Computed values

[GGA-PBE] Fe3C2 (I4/mmm), ε_biax = +1.5% in the (001) plane: lattice constant a = 2.856 Å, lattice constant c = 11.52 Å, density = 6.771 g/cm³, mean distance to the nearest neighbour = 1.878 Å, shortest distance from Fe to its first shell of neighbours = 1.858 Å, longest distance from Fe to its first shell of neighbours = 2.024 Å
[GGA-PBEsol] GeSi2 (Imma), pressure: 1.5 GPa: lattice constant a = 3.879 Å, lattice constant b = 11.64 Å, lattice constant c = 5.484 Å, density = 3.455 g/cm³, mean distance to the nearest neighbour = 2.359 Å, shortest distance from Si to its first shell of neighbours = 2.341 Å
[GGA-PBEsol] WGeSi (Cm), +2.4% [100] uniaxial strain: lattice constant a = 12.50 Å, lattice constant b = 4.592 Å, lattice constant c = 4.603 Å, density = 10.94 g/cm³, mean distance to the nearest neighbour = 2.629 Å, shortest distance from Ge to its first shell of neighbours = 2.641 Å
[r²SCAN] Sc4In3N7 (C2/m): lattice constant a = 10.71 Å, lattice constant b = 3.236 Å, lattice constant c = 9.683 Å, density = 6.194 g/cm³, mean distance to the nearest neighbour = 2.246 Å, β of the conventional cell = 96.00 °
[GGA-PBE] Au7Cu3 (C2), +1.5% biaxial strain in the (100) plane: lattice constant a = 9.731 Å, lattice constant b = 5.069 Å, lattice constant c = 7.348 Å, density = 15.53 g/cm³, mean distance to the nearest neighbour = 2.758 Å, shortest distance from Cu to its first shell of neighbours = 2.725 Å
[GGA-PBEsol] Mg4Zn3O7 (R-3m), +1.5% [0001] uniaxial strain: lattice constant a = 2.993 Å, lattice constant c = 51.94 Å, density = 5.012 g/cm³, mean distance to the nearest neighbour = 2.115 Å, shortest distance from O to its first shell of neighbours = 2.104 Å, longest distance from O to its first shell of neighbours = 2.147 Å
[PBE+U] Rb2NaFe2F7 (I4/mmm): lattice constant a = 4.240 Å, lattice constant c = 21.74 Å
[GGA-PBEsol] Ta2NbMoC4 (C2/m): lattice constant a = 10.35 Å, lattice constant b = 3.118 Å, lattice constant c = 5.423 Å, density = 11.54 g/cm³, mean distance to the nearest neighbour = 2.191 Å, β of the conventional cell = 100.0 °